Simulation summary

At the vdW-DF2 level, Hg2Zn6S6TeSe (Pm) (remark: doubtful: it includes the strain energy of another functional's geometry) shows an energy of mixing from HgZn3S3Te and HgZn3S3Se in the R3m structure of -0.140 meV/atom.